Computed values

Crystal, Case, Theory, Remark, Result
Al(C2H5)Cl* fragmentation step giving AlCl* + C2H5* on an Al3Sc(111) slab with an Al/Sc mixed termination, -, rev-vdW-DF2, -, Al-C distance in the transition state (breaking bond) 2.60 Å; magnitude of the transition state's imaginary frequency (rigid slab) 134 cm-1; net Bader charge on the adsorbate in the transition state -1.05 e; zero-point correction to the forward barrier -0.04 eV
free pair of neutral hydrogen and silicon atoms, "head-on approach along the lowest potential curve found, at the stated c.m. energy", scalar-relativistic Hartree-Fock, not checked against measurements, distance of closest approach (at 1 eV) 1.071 Å; distance of closest approach (at 3 eV) 0.993 Å; distance of closest approach (at 10 eV) 0.837 Å; distance of closest approach (at 30 eV) 0.637 Å; distance of closest approach (at 100 eV) 0.3855 Å; distance of closest approach (at 300 eV) 0.2199 Å
product adduct in the gas-phase ligand-exchange reaction of In(CH3)3 with AlI3 to give In(CH3)2I and Al(CH3)I2, multiplicity: singlet, PBE0-D3(BJ)//ωB97X-D3(BJ), not checked against measurements, enthalpy at 298 K relative to the separated reactants -171.4 kJ/mol
hydroxylated hexagonal La2O3(0001) (10.0 OH nm⁻²), "reaction O-H* + O-Hf(NEtMe)3* → (O)2Hf(NEtMe)2* + HNEtMe (later ligand exchange; following O-H* + Hf(NEtMe)4 → O-Hf(NEtMe)3* + HNEtMe; the grafted Hf is bonded to one O and one OH of the surface), A = 1.20 nm² per surface cell", rev-vdW-DF2//r²SCAN+rVV10, r2SCAN+rVV10 missed its lab check on barriers, "activation barrier 0.29 eV; reverse barrier (from the adsorbed products) 0.75 eV; overall barrier (largest rise from any state to a later one, desorption included) 0.69 eV"
gaseous TeI2, name: tellurium diiodide, B2GP-PLYP-D3(BJ)//ωB97X-D3(BJ), "not checked against measurements; probably a little low, as the bonds to iodine come out too short", vertical electron affinity 1.26 eV; anion vertical detachment energy 3.32 eV
single bromine atom substituted into the ruthenium lattice 0.3 Å beneath the (10-11) face, Br displaced from the lattice site after relaxation, r²SCAN+rVV10 on rescaled rev-vdW-DF2 geometries, the same calculation in rev-vdW-DF2 missed its lab check on pure metals, "substitution energy (Br taken from gaseous HBr minus ½ H2, Ru returned to solid Ru) -0.91 eV; segregation energy (from the like site 4.4 Å deep, negative if this site is favored) -5.45 eV"
the gas-phase reaction SiMe3(acac) → SiMe3 + acac, acac: acetylacetonato, a collision-limit estimate on ωB97M(2)//PBE0-D3(BJ), not checked against measurements, log10 of an upper bound on the high-pressure rate constant in s⁻¹ (200 °C) -25.6; log10 of an upper bound on the high-pressure rate constant in s⁻¹ (300 °C) -17.6; log10 of an upper bound on the high-pressure rate constant in s⁻¹ (400 °C) -12.0
silicon (100)-(2×1) with a single hydrogen on each dimer atom, "etch step (*O)2(*SiH)SiH + H(g) → (*O)2SiH2 + *SiH• (H• breaking the Si-Si dimer bond; O inserted in two of its back bonds), surface area of 1.18 nm² per cell", r²SCAN+rVV10, not checked against measurements, reaction energy (from the separated reactants to the product) -1.52 eV
Ge–H bond scission by HF(aq) in the Ge(SiH3)2(OH)–H cluster model of SiGe, "3 additional explicit water molecules, 1 M etchant, associative mechanism", LC-ωPBE-D3(BJ)/SMD//B3LYP-D4, this method missed its lab check; ωB97M-V's barriers for Ge and SiGe are far above those from measured etch rates, "Gibbs energy barrier at 25 °C (largest rise from the reactants or any minimum reached first) 128.4 kJ/mol; log10 of the Eyring rate per bond in s⁻¹ (25 °C, 1 mol/L of etchant) -9.7"
pristine Cu(111), "methoxo(methyl)bis(methylcyclopentadienyl)hafnium adsorbed on a full inhibitor layer of acetylacetone (enol) (bound by Hacac → C5H7O2* + ½ H2; 2.7 per nm²), A = 1.48 nm² per cell", optB88-vdW//r²SCAN+rVV10, "not checked against measurements; the inhibitors move aside, over an unknown barrier", molecular adsorption energy (negative if bound) -0.83 eV
"Si-O scission intermediate (SiO2 model cluster: Si(OH)3-OSiH3, etchant: F⁻, solvent: water)", "2 further explicit waters, etchant at 1 mol/L, associative path; at this point: adduct", ωB97M-V/SMD//B3LYP-D4, -, Si-O Wiberg bond order (bond to the leaving group) 0.53; intrinsic atomic orbital charge on the central Si 1.90 e; intrinsic atomic orbital charge on the leaving O -1.02 e; Si-F Wiberg bond order (new bond) 0.46
elementary step CH3C(CH3)NCH* + * → CH3C(CH2)NCH* + H* on CoSi2(111) with Si termination, -, harmonic transition-state theory on RPBE//rev-vdW-DF2, -, "log10 of the forward rate constant in s⁻¹ (200 °C) 1.4; log10 of the forward rate constant in s⁻¹ (300 °C) 3.3; log10 of the forward rate constant in s⁻¹ (400 °C) 4.7; log10 of the backward rate constant in s⁻¹ (300 °C, per site at unit coverages) 6.8"
Al(iPr-amd) adsorbed on Al/Ni-terminated NiAl(110), "iPr-amd: N,N'-diisopropylacetamidinate", rev-vdW-DF2, -, net Bader charge on the adsorbate 0.96 e; work function change on adsorption (one adsorbate per 1.64 nm²) -1.09 eV; highest harmonic wavenumber of the adsorbate 3093 cm-1
"Co(CO)3(NO) adsorbed on Si0.5Ge0.5(100)-(2×1), with one H on each dimer atom", "coverage 0.82 per nm², intact", rev-vdW-DF2//r²SCAN+rVV10, not checked against measurements; one random arrangement of the alloy, adsorption energy (negative if bound) -0.28 eV
the gas-phase reaction IrCp(cod) + NH3 → Ir(NH2)(cod) + CpH, "cod: 1,5-cyclooctadiene", r²SCAN-D4//PBE0-D3(BJ), "not checked against measurements; a species has a lower, rearranged form", reaction enthalpy at 298 K 208.2 kJ/mol
perovskite-structured KTaO3, "(001) epilayer, +1% equibiaxial strain, Amm2, pseudocubic axes chosen so that a ≤ b", r²SCAN+rVV10, "not checked against measurements; the cell is polar, so this may be a frozen ferroelectric's response; the soft mode is very sensitive to the pseudopotentials", ionic polarization from formal charges 11.3 μC/cm²
NiCl2(10-14), "reaction Ni(NMe3)* + 2 Cl* → Ni vacancy + NiCl2(NMe3)(g) at a top Ni atom (originally bonded to 5 Cl), surface area of 1.44 nm² per cell", RPBE//r²SCAN+rVV10, not checked against measurements, desorption energy of the etch product 0.91 eV
Hf-doped SrTiO3 perovskite (1 Hf replacing Ti per 8 f.u.), "stress-free, space group R3, pseudocubic axes a ≤ b ≤ c", r²SCAN+rVV10, not checked against measurements; omits the quantum motion that keeps real SrTiO3 non-polar; includes local shifts around the defects, mean polar displacement of Ti along a 0.060 Å; mean polar displacement of Ti along b 0.060 Å; mean polar displacement of Ti along c 0.060 Å
bare anatase TiO2(101), "etch step *TiCl + HCl(g) → *TiCl-Cl + H (on 1 O) (HCl splitting its H-Cl bond; once the site has reacted with 1 HCl), 1.16 nm² cell", r²SCAN+rVV10, not checked against measurements, adsorption energy before reaction (negative if bound) -0.74 eV
gas-phase dissociation Ni(dmamp)2 → Ni(dmamp) + dmamp, dmamp: 1-dimethylamino-2-methyl-2-propoxo, B2GP-PLYP-D3(BJ)//ωB97X-D3(BJ), not checked against measurements; the double hybrid and the other functionals disagree; spin-contaminated; an electronic state is unsure, bond dissociation energy at 0 K 5.42 eV
"InP(100)-(2×2), ending in P dimers with one H each", "etch step *In + *PH + HF(g) + H2O(g) → *In-F + *PH-H + H2O(g) (HF splitting its H-F bond over In and PH, with H2O as the proton's relay), surface area of 1.39 nm² per cell", transition-state theory on RPBE//r²SCAN+rVV10, not checked against measurements, "log10 of the rate constant of crossing the barrier in s⁻¹ (from the adsorbed state, 25 °C) -1.1; log10 of the rate constant of crossing the barrier in s⁻¹ (from the adsorbed state, 250 °C) 4.3; log10 of the rate constant of crossing the barrier in s⁻¹ (from the adsorbed state, 600 °C) 7.2"
the reaction Mo((CH3)3CN)2(N(CH3)2)2* → Mo((CH3)3CN)(N(CH3)2)2* + (CH3)3CN* on Mo(110) precovered with 3.4 N(CH3)2 per nm², 1.75 nm² cell, rev-vdW-DF2, this method missed its lab check on clean surfaces' barriers, activation barrier from the adsorbed reactant 1.16 eV; energy of the transition state relative to the gas-phase reactant 0.63 eV
amorphous GaZnO_x (Ga/Zn = 1/2), "O atom (bonded to 1 Ga and 3 Zn; 2.91 Å from the defect) at interstitial H (charge +1; as a hydroxyl; nearest metals Zn at 2.5 Å, Zn at 2.5 Å, Zn at 2.7 Å, Zn at 2.9 Å and Zn at 3.2 Å)", LAK on r²SCAN geometries, such values missed their lab check; a learned potential made the glass; includes a lasting rearrangement of the glass, quadrupole coupling C_Q of ¹⁷O 1.73 MHz
pristine W(110), "reaction Hf(NEtMe)4 → C12H31HfN4* + H* (by C-H scission; Hf(NEtMe)4 = tetrakis(ethylmethylamido)hafnium) at a full inhibitor layer of acetic acid (bound by AcOH → C2H3O2* + ½ H2; 7.4 per nm²), less one molecule per cell,, A = 1.48 nm² per cell", r²SCAN+rVV10, an unconfirmed saddle, reacting C-H distance at the transition state 1.67 Å; reacting H-W distance at the transition state 1.78 Å; reacting C-W distance at the transition state 2.45 Å